Compound & Space group & System & Functional & Remark & Result \\
\hline
V$_{4}$N & Pm$\bar{3}$m & - & hybrid DFT (HSE06) & - & density of states N(E) averaged over approximately E$_{F}$ ± 0.2 eV 0.674 states/eV per atom \\
LiAg$_{3}$ & Pm$\bar{3}$m & - & hybrid DFT (HSE06) & doubtful & density of states N(E) averaged over approximately E$_{F}$ ± 0.2 eV 0.291 states/eV per atom \\
WHf$_{4}$C$_{5}$ & R3m & - & DFT (PBEsol) & - & density of states N(E) averaged over approximately E$_{F}$ ± 0.2 eV 0.490 states/eV per atom \\
α-WB & - & - & DFT (PBEsol) & - & density of states N(E) averaged over approximately E$_{F}$ ± 0.2 eV 0.300 states/eV per atom \\
Fe$_{5}$Co$_{2}$Pt & R3m & +3% (0001) biaxial strain & DFT (PBEsol) & - & density of states N(E) averaged over approximately E$_{F}$ ± 0.2 eV 0.954 states/eV per atom; spin polarization P close to the Fermi level -66.15 %; largest single-site spin moment (m$_{max}$) 2.776 μB; E$_{strained}$ − E$_{unstrained}$ 27.19 meV atom⁻¹; mean in-plane stress σ$_{∥}$ (positive = tensile) 11.69 GPa \\
LaRhNiSnSb & P4/nmm & -3% (100) biaxial strain & DFT (PBEsol) & - & density of states N(E) averaged over approximately E$_{F}$ ± 0.2 eV 0.616 states/eV per atom; E$_{strained}$ − E$_{unstrained}$ 25.54 meV atom⁻¹; mean in-plane stress σ$_{∥}$ (positive = tensile) -7.060 GPa \\
Pd$_{3}$In$_{2}$Sn$_{3}$ & R$\bar{3}$m & pressure: 20 GPa & optB88-vdW & - & density of states N(E) averaged over approximately E$_{F}$ ± 0.2 eV 0.352 states/eV per atom \\
B19 VPt & Pmma & uniaxial ε_[100] = +3.6%, ε$_{⊥}$ = 0 & TM & doubtful: the average over energy may be far from the value at the Fermi level itself, and can even change the other way & density of states N(E) averaged over approximately E$_{F}$ ± 0.2 eV 1.055 states/eV per atom \\
Y$_{2}$Ga$_{2}$Se & R$\bar{3}$m & - & hybrid DFT (HSE06) & - & density of states N(E) averaged over approximately E$_{F}$ ± 0.2 eV 0.172 states/eV per atom \\
AmOCl & P4/nmm & uniaxial strain ∥ [110]: +1.5% & PBEsol+SOC & doubtful & density of states N(E) averaged over approximately E$_{F}$ ± 0.2 eV 1.553 states/eV per atom \\
PtPdSi2 & P4/mmm & - & DFT (LDA) & - & density of states N(E) averaged over approximately E$_{F}$ ± 0.2 eV 0.361 states/eV per atom; average Fermi velocity 8.702 10⁵ m/s \\
Ag$_{5}$Al$_{2}$ & I4/mmm & pressure: 2.5 GPa & MS0 & - & density of states N(E) averaged over approximately E$_{F}$ ± 0.2 eV 0.222 states/eV per atom \\
Hf$_{5}$Os$_{4}$Co & P4/mmm & - & BLYP & - & density of states N(E) averaged over approximately E$_{F}$ ± 0.2 eV 0.417 states/eV per atom \\
Ta3Pt4 & I4/mmm & - & MGGAC & - & density of states N(E) averaged over approximately E$_{F}$ ± 0.2 eV 0.451 states/eV per atom \\
ZrSnSe4 & P2/m & - & revTPSS & - & density of states N(E) averaged over approximately E$_{F}$ ± 0.2 eV 0.241 states/eV per atom \\
Zn$_{8}$AlGa & C2/m & -1.5% (001) biaxial strain & DFT (r2SCAN) & - & density of states N(E) averaged over approximately E$_{F}$ ± 0.2 eV 0.285 states/eV per atom; mean in-plane stress σ$_{∥}$ (positive = tensile) -1.278 GPa \\
BaCuTe$_{2}$ & P4/nmm & -0.5% (001) biaxial strain & DFT (r2SCAN) & - & density of states N(E) averaged over approximately E$_{F}$ ± 0.2 eV 0.200 states/eV per atom; E$_{strained}$ − E$_{unstrained}$ 0.408 meV atom⁻¹; mean in-plane stress σ$_{∥}$ (positive = tensile) -0.475 GPa \\
Pt$_{3}$Cu$_{5}$ & P4mm & - & DFT (r2SCAN) & - & density of states N(E) averaged over approximately E$_{F}$ ± 0.2 eV 0.494 states/eV per atom \\
CdTaNi$_{2}$ & P4/mmm & - & MS2 & - & density of states N(E) averaged over approximately E$_{F}$ ± 0.2 eV 0.460 states/eV per atom; average Fermi velocity 4.384 10⁵ m/s \\
Rh$_{3}$Cu$_{7}$ & Cm & - & hybrid DFT (HSE06) & - & density of states N(E) averaged over approximately E$_{F}$ ± 0.2 eV 0.404 states/eV per atom \\
SrCoCdGa2 & P4/mmm & - & DFT (PBEsol) & - & density of states N(E) averaged over approximately E$_{F}$ ± 0.2 eV 0.700 states/eV per atom \\
Mn2Pd3Ni & C2/m & - & DFT (LDA) & - & density of states N(E) averaged over approximately E$_{F}$ ± 0.2 eV 0.780 states/eV per atom; spin polarization P close to the Fermi level -11.23 %; largest single-site spin moment (m$_{max}$) 3.627 μB \\
AuCuZn$_{2}$ & Pmmn & -1.6% (001) biaxial strain & r²SCAN+SOC & - & density of states N(E) averaged over approximately E$_{F}$ ± 0.2 eV 0.284 states/eV per atom \\
Mn2Ge & P63/mmc & - & DFT (r2SCAN) & - & density of states N(E) averaged over approximately E$_{F}$ ± 0.2 eV 0.505 states/eV per atom; spin polarization P close to the Fermi level 3.59 %; largest single-site spin moment (m$_{max}$) 3.032 μB \\
YbAs & Fm-3m & - & DFT (LDA) & - & density of states N(E) averaged over approximately E$_{F}$ ± 0.2 eV 2.244 states/eV per atom; average Fermi velocity 2.143 10⁵ m/s \\
Ni$_{2}$SSe$_{2}$ & R$\bar{3}$m & pressure: 6 GPa & hybrid DFT (HSE06) & - & density of states N(E) averaged over approximately E$_{F}$ ± 0.2 eV 0.430 states/eV per atom \\
Hf3Pt2NiAl3 & P-62m & - & optB88-vdW & - & density of states N(E) averaged over approximately E$_{F}$ ± 0.2 eV 0.299 states/eV per atom \\
Ir$_{5}$Ni & Amm2 & pressure: 2 GPa & DFT (r2SCAN) & - & density of states N(E) averaged over approximately E$_{F}$ ± 0.2 eV 1.300 states/eV per atom \\
ZrWNbC$_{3}$ & P3m1 & - & DFT (r2SCAN) & - & density of states N(E) averaged over approximately E$_{F}$ ± 0.2 eV 0.344 states/eV per atom \\
Au6InSn & Cmmm & +0.75% shear strain between [100] and [010] & DFT (r2SCAN) & - & density of states N(E) averaged over approximately E$_{F}$ ± 0.2 eV 0.346 states/eV per atom; E$_{strained}$ − E$_{unstrained}$ 0.054 meV atom⁻¹; shear stress σ$_{s}$ 0.120 GPa \\
Ba$_{2}$CaNbS$_{6}$ & C2/m & pressure: 4 GPa & hybrid DFT (HSE06) & - & density of states N(E) averaged over approximately E$_{F}$ ± 0.2 eV 0.255 states/eV per atom \\
Sn2Hg2SeTe3 & R-3m & - & optB88-vdW & - & density of states N(E) averaged over approximately E$_{F}$ ± 0.2 eV 0.297 states/eV per atom \\